DFT results

La2ScAlO6 in P4/mbm | DFT-PBEsol | energy of formation -3.51 eV/atom
LuYO3 in P3m1 | DFT-PBEsol | mean electron mass 0.80 m_e
Al2AsSb in P3m1, -1% biaxial strain in the (0001) plane | DFT-r2SCAN (remark: without LO-TO splitting) | top optical phonon 379 cm-1
Si3C in R3m, under uniaxial strain of -4.5% in the [1-100] direction | DFT-PBE | mean transverse strain 0.566 %